DFT results

We ran r2SCAN on HSE06 geometries on a Co-for-B substitution (CoB) in zinc blende BN (charge +1, spin 1/2, about Cs symmetry, nucleus: Co with 4 N at 1.74 to 1.75 Å, part of the defect and with the most spin) (remark: transition-metal guests' couplings missed their lab check; the orbital term is left out, and may be large; in a test radical the isotropic part was over 25% off the all-electron value) and found that its one-third of the trace of the ⁵⁹Co hyperfine tensor is -70.0 MHz and its ⁵⁹Co dipolar hyperfine term A_dip (A_∥ = A_iso + 2A_dip) is -117 MHz. We ran DD-PBE0 on HSE06 geometries on a Co-for-Al substitution (CoAl) in α-Al₂O₃ (R3̄c) (charge +1, spin 1/2, about C3 symmetry, nucleus: Co with 6 O at 1.86 to 1.90 Å, part of the defect and with the most spin) (remark: transition-metal guests' couplings missed their lab check; the orbital term is left out, and may be large) and found that its one-third of the trace of the ⁵⁹Co hyperfine tensor is -98.3 MHz and its ⁵⁹Co dipolar hyperfine term A_dip (A_∥ = A_iso + 2A_dip) is 142 MHz.